Computed values

OFR2 run on Zr7TiN8 (P4/mmm), neutral Zr vacancy (site 2 of 3), 32-atom cell, from the pure elements (remark: doubtful: it includes the strain energy of another functional's geometry) finished: formation enthalpy = 3.4 eV
PBEsol run on Sc2RuIn (P4/mmm), (110) surface, 9.2 Å thick finished: specific surface energy = 1.6 J m-2
r²SCAN+D3(BJ) run on NbMoS4 (Pmmn), sheet, number of layers: 2 finished: work function φ = 6.2 eV
HSE06 run on Ba2Au3Ga4Ge (P-4m2), neutral Ge-on-Au antisite (4-fold site), 30-atom cell finished: density of states within about 0.4 eV of the Fermi energy = 0.393 states/eV per atom